Task: estimate the DFT (r2SCAN) result for AgSnZr<sub>6</sub> (Pm-3).
Answer: volume 21.8 Å³ per atom

Q: What does PET-OMat-S (machine-learned potential) give for TiAl5TaRe2 (Cm)?
A: The shear modulus (Hill average) is 62.48 GPa, the Young's modulus (Hill average) is 164.5 GPa, the Poisson's ratio (Hill average) is 0.316, the longitudinal speed of sound in a polycrystal is 5.148 km/s, the transverse speed of sound in a polycrystal is 2.668 km/s and the elastic Debye temperature is 356.8 K.

Q: What does DFT (r2SCAN) give for Ca<sub>2</sub>Fe<sub>2</sub>N<sub>3</sub>Na (Cc)?
A: The largest spin moment on one atom is 2.661 μB.

Q: What does DFT-PBEsol give for O<sub>9</sub>Sc<sub>4</sub>Sr<sub>3</sub> (R3)?
A: The mean electron mass is 0.87 electron masses.

Q: What does DFT (r2SCAN) give for TiGa2 (Cmmm) (+2.4% uniaxial strain along [010])?
A: The longest distance from Ti to its first shell of neighbours is 3.116 Å and the mean transverse strain is -0.548 %.

Task: estimate the PBEsol+DMFT result for cubic perovskite BaNbO3 (Pm-3m) (+1% biaxial strain in the (110) plane).
Answer: largest lasting moment of a d shell in the paramagnet 0.213 μB, largest instantaneous moment of a d shell 1.490 μB and mass enhancement of the quasiparticles 1.259

Q: What does EAM (force field) give for Co<sub>3</sub>NiPd<sub>2</sub>Pt<sub>2</sub> (P-4m2)?
A: The lowest optical phonon at the zone centre (negative if imaginary) is 92.41 cm⁻¹.

Task: estimate the DFT (r2SCAN) result for Pb5ZnS3Te3 (P3m1).
Answer: hole mass (harmonic mean over directions) 1.458 m_e and median energy of the optical transitions 2.911 eV